Relaxed structures from a DFT study of N at the coincidence interface of Rh(111) with TiN(001)

They can include metastable forms and reference structures, such as a clean host or a free molecule. Learned potentials proposed many of the starting structures, and made any amorphous part.

A periodic cell (N45Rh96Ti44), relaxed in r2SCAN with the first 38 atoms held:
185
Lattice="-2.6874 9.3093 0 -10.7495 0 0 0.4083 1.3822 21.9983" pbc="T T T"
N -6.881 10.196 18.382
Ti -6.222 1.343 18.542
N -8.317 1.757 18.542
N -1.761 2.547 18.546
Ti -3.831 2.932 18.534
N -5.904 3.469 18.491
Ti -7.936 3.831 18.547
N -10.029 4.297 18.529
N -3.457 5.067 18.523
Ti -5.543 5.539 18.524
N -7.606 6.022 18.494
N -11.761 6.814 18.474
N -5.158 7.612 18.507
Ti -7.256 8.15 18.543
N -9.307 8.539 18.509
Ti -4.852 9.744 18.547
Ti -10.439 2.173 18.62
Ti -1.404 4.754 18.635
Ti -9.648 6.369 18.592
Ti -3.11 7.27 18.577
Ti -11.348 8.917 18.623
N -2.752 9.334 18.558
Rh -2.211 2.111 20.636
Rh -3.568 4.478 20.612
Rh -7.611 6.613 20.608
Rh -4.902 6.829 20.635
Rh -8.946 8.991 20.632
Rh -7.676 2.021 20.659
Rh -6.253 4.283 20.658
Rh -3.489 9.085 20.696
Rh -4.891 2.052 20.825
Rh -9.053 4.38 20.77
Rh -6.227 9.084 20.819
Rh -2.175 6.724 20.885
Rh -10.283 2.064 21.022
Rh -0.878 4.394 21.004
Rh -10.323 6.718 20.964
Rh -11.631 9.037 21.001
Rh -8.043 2.206 0.945
Rh -5.341 2.218 0.949
Rh -6.683 4.522 0.883
Rh -8.044 6.845 0.928
Rh -9.4 9.174 0.946
Rh -2.681 2.221 1.014
Rh -9.361 4.545 1.032
Rh -4.012 4.572 0.95
Rh -5.334 6.892 0.959
Rh -6.684 9.209 0.978
Rh -4.011 9.19 1.046
Rh -10.693 2.217 1.144
Rh -1.298 4.537 1.142
Rh -10.695 6.887 1.111
Rh -2.653 6.86 1.091
Rh -12.033 9.21 1.133
Rh -5.359 3.757 3.115
Rh -6.697 6.074 3.118
Rh -6.688 1.432 3.159
Rh -4.024 1.429 3.153
Rh -1.323 1.427 3.215
Rh -8.015 3.761 3.165
Rh -2.683 3.757 3.2
Rh -9.348 6.092 3.227
Rh -4.028 6.081 3.172
Rh -8.039 8.407 3.157
Rh -5.367 8.407 3.166
Rh -2.652 8.407 3.231
Rh -9.339 1.439 3.262
Rh -10.686 3.768 3.255
Rh -12.045 6.089 3.254
Rh -10.69 8.42 3.262
Rh -2.672 0.632 5.329
Rh -4.035 2.977 5.33
Rh -5.372 5.299 5.332
Rh -6.719 7.614 5.336
Rh -4.001 7.616 5.342
Rh -10.701 0.65 5.38
Rh -5.374 0.645 5.367
Rh -9.343 2.991 5.427
Rh -6.71 2.974 5.379
Rh -1.302 2.978 5.351
Rh -10.692 5.325 5.433
Rh -8.035 5.306 5.419
Rh -2.655 5.302 5.352
Rh -12.04 7.642 5.425
Rh -8.012 0.652 5.468
Rh -9.366 7.637 5.479
Rh -2.669 2.19 7.433
Rh -10.702 2.212 7.513
Rh -5.374 2.203 7.523
Rh -4.01 4.529 7.481
Rh -1.301 4.516 7.512
Rh -5.364 6.848 7.47
Rh -2.658 6.832 7.513
Rh -6.705 9.153 7.474
Rh -4.001 9.156 7.485
Rh -6.703 4.515 7.566
Rh -12.065 9.176 7.599
Rh -7.997 2.208 7.71
Rh -9.352 4.543 7.69
Rh -8.041 6.842 7.667
Rh -10.713 6.874 7.687
Rh -9.361 9.172 7.763
Rh -4.098 1.34 9.576
Rh -1.236 1.336 9.626
Rh -5.353 8.353 9.641
Rh -10.774 3.721 9.721
Rh -5.348 3.757 9.709
Rh -2.684 3.792 9.659
Rh -1.387 6.04 9.745
Rh -4.038 6.056 9.691
Rh -9.419 1.406 9.756
Rh -6.659 6.039 9.765
Rh -2.704 8.358 9.776
Rh -7.965 8.337 10.008
Rh -10.817 8.421 10.024
Rh -6.689 1.398 10.081
Rh -8.078 3.732 10.097
Rh -9.451 6.085 10.094
N -2.698 2.085 10.582
Ti -3.455 5.1 11.994
Ti -5.114 7.6 11.958
Ti -8.394 1.76 12.125
Ti -5.876 3.43 12.084
Ti -10.082 4.275 12.099
Ti -7.603 5.983 12.12
Ti -11.804 6.849 12.084
Ti -2.754 9.435 12.092
Ti -4.074 0.89 12.169
N -6.266 1.339 12.193
Ti -1.726 2.641 12.162
N -7.976 3.869 12.213
N -9.677 6.378 12.199
N -7.235 8.115 12.176
Ti -9.323 8.559 12.155
N -11.38 8.924 12.182
N -10.43 2.189 12.337
N -5.516 5.543 12.312
N -3.083 7.228 12.317
N -3.886 3.083 12.422
N -1.387 4.712 12.35
N -4.769 9.698 12.375
N -4.184 0.898 14.259
Ti -6.28 1.337 14.293
N -8.343 1.744 14.283
N -1.741 2.593 14.338
Ti -3.819 3.038 14.333
N -5.914 3.445 14.299
Ti -7.984 3.865 14.314
N -10.056 4.291 14.296
Ti -1.379 4.744 14.329
N -3.451 5.135 14.339
Ti -5.528 5.561 14.305
N -7.612 5.978 14.268
Ti -9.688 6.388 14.299
N -11.759 6.829 14.282
Ti -3.091 7.244 14.306
N -5.162 7.654 14.305
Ti -7.237 8.087 14.292
N -9.318 8.517 14.26
Ti -11.4 8.92 14.318
N -2.71 9.354 14.307
Ti -4.771 9.735 14.33
Ti -10.415 2.174 14.354
N -6.27 1.33 16.419
Ti -8.348 1.738 16.417
Ti -5.907 3.453 16.405
N -7.977 3.865 16.436
Ti -10.051 4.279 16.444
N -5.53 5.548 16.445
Ti -7.617 6.01 16.396
N -9.683 6.406 16.436
Ti -11.754 6.82 16.442
Ti -5.162 7.637 16.426
N -7.241 8.091 16.423
Ti -9.321 8.532 16.383
Ti -2.716 9.354 16.445
Ti -6.875 10.184 16.359
N -10.415 2.162 16.492
Ti -1.733 2.588 16.451
N -3.822 3.01 16.458
N -1.373 4.697 16.489
Ti -3.443 5.117 16.46
N -3.085 7.233 16.468
N -11.395 8.941 16.456
N -4.792 9.767 16.459

A slab (N45Rh96Ti44), relaxed in r2SCAN with the first 38 atoms held:
185
Lattice="-2.6874 9.3093 0 -10.7495 0 0 0 0 32.61" pbc="T T F"
N -4.193 0.887 12.735
N -5.904 3.469 12.844
N -7.606 6.022 12.847
N -11.761 6.814 12.827
N -0.064 0.025 12.911
Ti -2.164 0.435 12.9
Ti -6.222 1.343 12.895
N -8.317 1.757 12.895
N -1.761 2.547 12.899
Ti -3.831 2.932 12.887
Ti -7.936 3.831 12.899
N -10.029 4.297 12.882
N -3.457 5.067 12.876
Ti -5.543 5.539 12.877
Ti -9.648 6.369 12.945
Ti -3.11 7.27 12.93
N -5.158 7.612 12.86
Ti -7.256 8.15 12.896
N -9.307 8.539 12.862
Ti -10.439 2.173 12.973
Ti -1.404 4.754 12.988
Ti -11.348 8.917 12.976
Rh -7.676 2.021 15.012
Rh -2.211 2.111 14.989
Rh -6.253 4.283 15.011
Rh -3.568 4.478 14.965
Rh -7.611 6.613 14.961
Rh -4.902 6.829 14.988
Rh -8.946 8.991 14.985
Rh -3.489 9.085 15.049
Rh -9.053 4.38 15.123
Rh -4.891 2.052 15.178
Rh -2.175 6.724 15.238
Rh -6.227 9.084 15.172
Rh -10.323 6.718 15.317
Rh -10.283 2.064 15.375
Rh -11.627 4.394 15.357
Rh -11.631 9.037 15.354
N -2.106 0.466 6.51
N -6.268 1.318 6.505
N -10.417 2.161 6.524
N -3.818 3.008 6.507
N -7.977 3.856 6.516
N -1.376 4.698 6.519
N -5.529 5.545 6.509
N -9.686 6.393 6.515
N -3.086 7.236 6.518
N -7.241 8.084 6.502
N -11.396 8.932 6.517
Ti -0.032 0.046 6.689
Ti -4.185 0.891 6.657
Ti -8.344 1.738 6.686
Ti -1.737 2.585 6.685
Ti -5.9 3.433 6.671
Ti -10.052 4.276 6.686
Ti -3.448 5.12 6.682
Ti -7.612 5.971 6.677
Ti -11.761 6.815 6.679
Ti -5.159 7.658 6.674
Ti -9.324 8.508 6.676
N -4.187 0.891 8.623
N -5.896 3.43 8.644
N -5.163 7.662 8.65
N -0.032 0.045 8.668
Ti -2.11 0.463 8.67
Ti -6.264 1.319 8.665
N -8.343 1.737 8.664
Ti -10.416 2.161 8.694
N -1.741 2.583 8.665
Ti -3.819 3.006 8.666
Ti -7.976 3.856 8.678
N -10.052 4.276 8.664
Ti -1.374 4.699 8.682
N -3.451 5.123 8.662
Ti -5.529 5.547 8.669
N -7.609 5.969 8.653
Ti -9.687 6.393 8.678
N -11.759 6.815 8.655
Ti -3.084 7.235 8.68
Ti -7.24 8.087 8.661
N -9.321 8.508 8.651
Ti -11.398 8.932 8.684
Ti -4.185 0.886 10.699
Ti -5.901 3.45 10.719
Ti -7.619 5.996 10.734
Ti -5.155 7.638 10.73
Ti -9.326 8.521 10.732
Ti -0.032 0.042 10.762
N -2.106 0.458 10.8
N -6.27 1.323 10.791
Ti -8.344 1.738 10.752
N -10.417 2.158 10.837
Ti -1.737 2.578 10.754
N -3.818 3.003 10.791
N -7.976 3.858 10.808
Ti -10.054 4.28 10.769
N -1.373 4.693 10.83
Ti -3.437 5.101 10.754
N -5.529 5.545 10.795
N -9.684 6.399 10.814
Ti -11.759 6.814 10.77
N -3.085 7.234 10.817
N -7.243 8.088 10.789
N -11.397 8.936 10.827
Rh -6.305 1.255 17.308
Rh -3.591 1.291 17.346
Rh -7.639 3.595 17.308
Rh -4.932 3.611 17.321
Rh -6.276 5.915 17.267
Rh -3.606 5.966 17.321
Rh -7.632 8.235 17.305
Rh -4.929 8.285 17.334
Rh -0.926 1.279 17.406
Rh -2.277 3.618 17.377
Rh -8.955 5.929 17.389
Rh -8.946 1.288 17.488
Rh -10.295 3.607 17.502
Rh -11.649 5.93 17.502
Rh -13.005 8.258 17.451
Rh -10.291 8.272 17.461
Rh -4.934 0.498 19.526
Rh -6.276 2.829 19.522
Rh -3.605 2.831 19.537
Rh -7.607 5.152 19.532
Rh -4.936 5.155 19.504
Rh -6.275 7.477 19.51
Rh -10.319 0.503 19.601
Rh -7.603 0.504 19.602
Rh -2.263 0.509 19.555
Rh -8.947 2.83 19.613
Rh -0.923 2.831 19.593
Rh -10.297 5.156 19.619
Rh -2.274 5.159 19.583
Rh -11.653 7.486 19.617
Rh -8.946 7.481 19.57
Rh -3.614 7.488 19.563
Rh -4.943 6.708 21.75
Rh -4.937 2.048 21.759
Rh -2.258 2.043 21.76
Rh -10.309 2.057 21.789
Rh -7.611 2.056 21.784
Rh -11.648 4.386 21.779
Rh -8.947 4.383 21.779
Rh -6.276 4.374 21.757
Rh -3.608 4.384 21.754
Rh -10.298 6.717 21.786
Rh -7.612 6.702 21.769
Rh -2.25 6.707 21.783
Rh -11.653 9.041 21.794
Rh -8.956 9.034 21.776
Rh -6.284 9.025 21.751
Rh -3.594 9.026 21.77
Rh -2.252 3.602 23.906
Rh -8.957 5.935 23.949
Rh -6.274 5.925 23.937
Rh -7.616 8.261 23.948
Rh -4.936 8.25 23.937
Rh -8.968 1.284 23.962
Rh -6.268 1.278 23.957
Rh -3.588 1.279 23.951
Rh -0.915 1.283 23.954
Rh -10.318 3.611 23.963
Rh -7.614 3.603 23.962
Rh -4.923 3.597 23.954
Rh -11.652 5.922 23.963
Rh -3.593 5.913 23.951
Rh -12.999 8.253 23.956
Rh -10.307 8.264 23.959
Rh -2.25 0.433 26.088
Rh -10.3 0.494 26.114
Rh -7.616 0.502 26.11
Rh -4.937 0.487 26.117
Rh -8.956 2.825 26.119
Rh -6.282 2.827 26.12
Rh -10.25 5.189 26.098
Rh -7.62 5.156 26.109
Rh -4.99 5.178 26.094
Rh -11.639 7.491 26.115
Rh -8.961 7.492 26.107
Rh -6.285 7.477 26.102
Rh -3.594 7.478 26.109
Rh -3.643 2.794 26.179
Rh -0.846 2.794 26.181
Rh -2.243 5.217 26.177
N -2.244 3.601 27.152

A slab (N45Rh96Ti44), relaxed in r2SCAN with the first 38 atoms held:
185
Lattice="-2.6874 9.3093 0 -10.7495 0 0 0 0 32.61" pbc="T T F"
N -4.193 0.887 12.735
N -5.904 3.469 12.844
N -7.606 6.022 12.847
N -11.761 6.814 12.827
N -0.064 0.025 12.911
Ti -2.164 0.435 12.9
Ti -6.222 1.343 12.895
N -8.317 1.757 12.895
N -1.761 2.547 12.899
Ti -3.831 2.932 12.887
Ti -7.936 3.831 12.899
N -10.029 4.297 12.882
N -3.457 5.067 12.876
Ti -5.543 5.539 12.877
Ti -9.648 6.369 12.945
Ti -3.11 7.27 12.93
N -5.158 7.612 12.86
Ti -7.256 8.15 12.896
N -9.307 8.539 12.862
Ti -10.439 2.173 12.973
Ti -1.404 4.754 12.988
Ti -11.348 8.917 12.976
Rh -7.676 2.021 15.012
Rh -2.211 2.111 14.989
Rh -6.253 4.283 15.011
Rh -3.568 4.478 14.965
Rh -7.611 6.613 14.961
Rh -4.902 6.829 14.988
Rh -8.946 8.991 14.985
Rh -3.489 9.085 15.049
Rh -9.053 4.38 15.123
Rh -4.891 2.052 15.178
Rh -2.175 6.724 15.238
Rh -6.227 9.084 15.172
Rh -10.323 6.718 15.317
Rh -10.283 2.064 15.375
Rh -11.627 4.394 15.357
Rh -11.631 9.037 15.354
N -3.348 2.318 5.432
N -3.894 3.122 6.441
N -6.269 1.327 6.506
N -10.428 2.159 6.528
N -8.001 3.86 6.51
N -1.385 4.704 6.521
N -5.55 5.563 6.515
N -9.688 6.398 6.513
N -3.072 7.24 6.524
N -7.241 8.102 6.508
N -11.382 8.936 6.515
N -2.037 0.355 6.583
Ti -4.158 0.873 6.556
Ti -1.728 2.544 6.577
Ti -0.019 0.008 6.702
Ti -8.348 1.72 6.684
Ti -5.987 3.499 6.675
Ti -10.049 4.289 6.68
Ti -3.457 5.213 6.69
Ti -7.628 5.991 6.683
Ti -11.737 6.816 6.685
Ti -5.162 7.657 6.695
Ti -9.33 8.506 6.674
N -4.184 0.893 8.604
Ti -6.247 1.322 8.65
N -1.739 2.579 8.643
Ti -3.807 2.994 8.638
N -5.902 3.434 8.643
N -0.027 0.036 8.679
Ti -2.112 0.486 8.672
N -8.343 1.739 8.662
Ti -10.428 2.157 8.693
Ti -7.984 3.852 8.677
N -10.058 4.278 8.659
Ti -1.387 4.67 8.672
N -3.455 5.123 8.666
Ti -5.532 5.539 8.68
N -7.614 5.974 8.657
Ti -9.69 6.401 8.684
N -11.757 6.812 8.659
Ti -3.083 7.223 8.692
N -5.161 7.662 8.664
Ti -7.232 8.101 8.669
N -9.315 8.513 8.65
Ti -11.387 8.942 8.692
Ti -4.188 0.89 10.705
Ti -8.344 1.737 10.748
Ti -5.901 3.453 10.711
Ti -3.435 5.099 10.746
Ti -7.623 5.999 10.735
Ti -5.158 7.635 10.737
Ti -9.326 8.525 10.73
Ti -0.027 0.044 10.767
N -2.105 0.457 10.799
N -6.267 1.325 10.787
N -10.419 2.158 10.835
Ti -1.738 2.577 10.762
N -3.816 2.998 10.774
N -7.978 3.86 10.809
Ti -10.059 4.277 10.766
N -1.374 4.691 10.826
N -5.531 5.546 10.798
N -9.685 6.397 10.816
Ti -11.756 6.814 10.769
N -3.084 7.236 10.824
N -7.244 8.094 10.791
N -11.395 8.936 10.83
Rh -6.314 1.255 17.31
Rh -3.601 1.29 17.349
Rh -7.648 3.593 17.308
Rh -4.942 3.609 17.325
Rh -6.285 5.912 17.263
Rh -3.615 5.964 17.317
Rh -7.643 8.236 17.3
Rh -4.94 8.282 17.339
Rh -0.935 1.277 17.405
Rh -2.286 3.616 17.376
Rh -8.965 5.929 17.39
Rh -8.956 1.285 17.493
Rh -10.305 3.605 17.503
Rh -11.659 5.929 17.503
Rh -13.014 8.256 17.453
Rh -10.301 8.27 17.466
Rh -4.946 0.496 19.53
Rh -6.289 2.83 19.525
Rh -3.617 2.831 19.54
Rh -7.619 5.152 19.53
Rh -4.951 5.157 19.504
Rh -6.29 7.474 19.51
Rh -10.333 0.501 19.603
Rh -7.615 0.502 19.605
Rh -2.276 0.504 19.555
Rh -8.959 2.831 19.616
Rh -0.937 2.829 19.595
Rh -10.308 5.155 19.621
Rh -2.287 5.158 19.585
Rh -11.665 7.484 19.619
Rh -8.956 7.478 19.574
Rh -3.628 7.486 19.564
Rh -4.953 2.047 21.761
Rh -2.274 2.049 21.765
Rh -10.325 2.057 21.79
Rh -7.627 2.054 21.785
Rh -11.671 4.382 21.786
Rh -8.967 4.382 21.786
Rh -6.289 4.373 21.763
Rh -3.619 4.379 21.76
Rh -10.317 6.71 21.794
Rh -7.627 6.7 21.766
Rh -4.956 6.703 21.753
Rh -2.267 6.706 21.782
Rh -11.666 9.04 21.795
Rh -8.972 9.03 21.779
Rh -6.298 9.028 21.757
Rh -3.612 9.03 21.775
Rh -3.611 1.27 23.946
Rh -0.925 1.276 23.948
Rh -2.27 3.602 23.946
Rh -3.614 5.927 23.945
Rh -4.956 8.252 23.947
Rh -8.979 1.28 23.966
Rh -6.289 1.273 23.961
Rh -10.324 3.608 23.96
Rh -7.63 3.603 23.964
Rh -4.951 3.598 23.951
Rh -11.671 5.933 23.96
Rh -8.974 5.932 23.964
Rh -6.291 5.926 23.95
Rh -13.016 8.258 23.956
Rh -10.321 8.261 23.966
Rh -7.634 8.252 23.955
Rh -10.328 0.501 26.107
Rh -7.636 0.501 26.116
Rh -4.947 0.492 26.112
Rh -2.265 0.496 26.1
Rh -8.981 2.831 26.114
Rh -6.292 2.822 26.115
Rh -3.608 2.82 26.102
Rh -0.923 2.827 26.103
Rh -4.95 5.147 26.107
Rh -10.326 5.157 26.111
Rh -7.635 5.151 26.116
Rh -2.267 5.154 26.103
Rh -11.671 7.484 26.11
Rh -8.979 7.482 26.116
Rh -6.291 7.473 26.109
Rh -3.61 7.479 26.103
